Within GGA-PBEsol, the jump of one solute Pt atom into a neighboring Ru vacancy in Ru (P63/mmc) (2.64 Å jump with fractional vector 0.33, 0.67, 0.5) (remark: not checked against measurements) is found to have a forward hop barrier of 2.41 eV.
a perovskite superlattice with SrTiO3 and CaTiO3 layered parallel to the (001) plane (1 and 1 cation planes in turn, stress-free, space group Pmc21, pseudocubic axes a ≤ b) was studied in r2SCAN+rVV10 (remark: not checked against measurements), where its unit-cell edge length a equals 3.865 Å, its cell parameter along the b axis equals 3.865 Å, its lattice constant c equals 3.848 Å, its V/Z equals 57.48 Å3, its avg. ∠M–X–M (X = anion linking MX₆ octahedra) equals 161.1 degrees and its max(abs(α − 90°), abs(β − 90°), abs(γ − 90°)) equals 0.2 degrees.
gaseous TeMeCl (name: chloro(methyl)tellurium) was studied in ωB97X-D3(BJ), where its Hirshfeld charge of the tellurium atom equals 0.17 e, its Hirshfeld charge of the methyl ligand equals -0.01 e and its Hirshfeld charge of the chlorine atom equals -0.16 e.
the reaction in which HF in water splits the Si–N bond of Si(NH2)-NH at one vertex of a Si4(NH)6 cage mimicking silicon nitride (all other vertices bearing H) (3 further explicit waters, etchant at 1 mol/L, direct path with no adduct) was studied in PBE0-D3(BJ)/SMD//B3LYP-D4 (remark: this method missed its lab check), where its ΔG(separated reactants → reactant complex) at 25 °C equals -1.6 kJ/mol, its Gibbs free energy of the transition state (Si–F formation, Si–N cleavage) relative to the separated reactants at 25 °C equals 12.3 kJ/mol and its Gibbs free energy change from the separated reactants to the product complex at 25 °C equals -104.0 kJ/mol.
Within transition-state theory on optB88-vdW//r2SCAN+rVV10 (no better than guessing on published processes), the initial uptake of MoCl5 after the inhibitor trimethoxy(phenyl)silane (100 Pa; a full layer wherever it stays) on bare Mo(110) versus amorphous Si3N4 with 4.3 NH2 and 4.3 NH per nm² (precursor at 10 Pa) (remark: r2SCAN+rVV10 missed its lab check on sticking probabilities; first steps on ideal surfaces, not a film's selectivity; one patch of a glass that a learned potential made; the slab has a lower form; this approach missed its lab check on selectivity; uptake on Mo(110) may be too high; uptake on Si3N4 may be too high) is found to have a log10 of the relative uptake rate on Mo(110) versus Si3N4 at 250 °C of 0.0, a log10 of the relative uptake rate on Mo(110) versus Si3N4 at 400 °C of 0.0 and a log10 of the relative uptake rate on Mo(110) versus Si3N4 at 550 °C of 0.4.
Li2MgPb (Fm-3m, No. 225) (r2SCAN structure) was studied in r2SCAN meta-GGA, where its mean Fermi velocity v_F equals 9.59 ×10⁵ m/s.
interstitial B at the coincidence interface of tetragonal MoSi2(110) with β-Si3N4(0001) (one solute atom per 0.53 nm², matched at 3:1 surface cells, rotated by 29.9°, Si3N4 strained by 3.1% and 2.8%) was studied in r2SCAN meta-GGA (remark: not checked against measurements; an idealized interface, with no sites tried inside the Si3N4), where its ΔE_seg for the preferred segregation site, vs an interstitial site in bulk MoSi2 (<0 = bound) equals -3.33 eV.
The (211) surface of Si (Fd-3m) (18.9 Å slab, relaxed in the 1×1 cell, a cut that shares one atomic plane's atoms between the two sides, for the Si atom 1.71 Å below the outermost atom) was studied in r2SCAN meta-GGA (remark: may depend on the slab's thickness; the slab may have begun to change phase, so it may depend on the thickness), where its outward displacement from the ideal bulk position equals 0.13 Å, its magnitude of the lateral shift from the unrelaxed bulk position equals 0.13 Å, its net Bader charge equals 0.06 e and its nearest-neighbour Si-Si distance equals 2.406 Å.
Within DD-RSH-CAM, a Zn_Ga center in α-gallium oxide (remark: a further charge may be stable; this method missed its lab check) is found to have a max. stable charge state q of 1 e and a q_min (lowest stable charge state) of -1 e.
V_Ga–V_P in gallium phosphide (charge -3, spin 1/2, about Cs symmetry, nucleus: Ga with 4 P at 2.35 to 2.37 Å, 3.98 Å from the atom with the most spin) was studied in r2SCAN on HSE06 geometries, where its Voronoi atomic spin population ρ equals 0.024 electrons.
Within rev-vdW-DF2, P in place of one Si atom 1.4 Å below the Si-terminated MnP-type RhSi(011) surface (axes b < a < c) (remark: this method missed its lab check on pure metals) is found to have a substitutional incorporation energy (P source: gaseous PH3 minus 3/2 H2, Si sink: crystalline Si) of -0.32 eV and a solute segregation energy (zero at the corresponding site 4.2 Å deep, negative where this site is more stable) of -0.16 eV.
A surface Hf atom (bonded to 6 O, and to F of the adsorbate; 1.6 Å below the adsorbate-free surface's top heavy atom; one of 2 alike) beside intact adsorbed HfF4 on monoclinic HfO2(-111) hydroxylated to 2.3 bridged and 2.3 terminal OH groups/nm² (coverage 0.76 per nm²) was studied in r2SCAN+rVV10, where its shortest Hf–O bond length equals 2.01 Å, its largest bond length d(Hf–O) equals 2.28 Å and its distance from surface Hf to the bonded F atom of the adsorbate equals 2.13 Å.
S in the symmetric tilt Σ3(111)/[1-10] GB of fcc Cu (most stable site, one solute atom per 0.66 nm²) was studied in r2SCAN meta-GGA, where its distance between the sulfur solute and its closest copper neighbor equals 2.53 Å, its atoms-in-molecules (AIM) charge of the S solute atom equals -0.75 e and its volume of the Voronoi polyhedron around the S solute equals 11.9 Å3.
Within B2GP-PLYP-D3(BJ)//ωB97X-D3(BJ), the gas-phase dissociative ionization e⁻ + TiF(OH) → Ti(OH) + F⁺ + 2 e⁻ (remark: not checked against measurements; a ground state's spin is unsure) is found to have a thermodynamic threshold (T = 0 K) of 24.03 eV.
Interstitial F in wurtzite GaN (P63mc) (charge -1, atom: Ga with 4 N at 1.97 to 2.02 Å and 1 F at 1.98 Å, 2.0 Å from the defect) was studied in r2SCAN ΔSCF (remark: such values missed their lab check, which had only other elements), where its Ga 2p core-level shift (CLS) referenced to the ideal bulk crystal equals -0.50 eV, its Ga 2p BE shift due to initial-state effects, relative to the perfect lattice equals -0.59 eV and its screening contribution to the Ga 2p binding-energy shift with respect to the pristine crystal equals 0.09 eV.
An In atom (neighbours O at 2.09, 2.13, 2.15, 2.15 and 2.23 Å; nearest metal Zn at 3.01 Å; 4.16 Å from the defect) at an O vacancy (charge +1; the missing O was bonded to 2 In, 1 Ga and 1 Zn; nearest metals In at 2.4 Å, In at 2.4 Å, Zn at 2.5 Å, Ga at 2.7 Å and Ga at 3.2 Å) in amorphous mixed oxide of indium, gallium and zinc in the atomic proportions 2:1:3 was studied in r2SCAN meta-GGA (remark: not checked against measurements; a learned potential made the glass; it may ionize in a larger cell; this method's Ga and In couplings were 30 to 70% too small in two measured radicals; the isotropic part lacks core polarization; this form is never the stable one in HSE06), where its ¹¹⁵In isotropic hyperfine coupling constant equals 61.1 MHz, its smallest-magnitude principal value of the ¹¹⁵In hyperfine tensor equals 59.1 MHz, its middle eigenvalue of the In-115 hyperfine matrix (ordered by magnitude) equals 59.8 MHz and its principal value of A(¹¹⁵In) with the largest magnitude equals 64.3 MHz.